Computed values

According to DFT-r2SCAN, tetragonal Sn$_{4}$In$_{2}$NiSr$_{2}$ in No. 139 has an unscreened plasma energy of the conduction electrons of 4.77 eV, a minimum Drude plasma frequency over polarization directions of 3.89 eV, a lowest bulk plasmon energy of 12.04 eV, a LSPR quality factor −ε′/ε″ (λ = 633 nm) of 0.69, a solar absorptance of an opaque sample of 30 % and a T$_{lum}$ (film thickness 10 nm) of 21 %.